{"formula": "ZrGeSi4O12", "sg": "C222", "xc": "WC", "remark": "doubtful: it includes the strain energy of another functional's geometry", "mixing energy relative to ZrSi2O6 and GeSi2O6 in the C222 structure [meV/atom]": 8.552}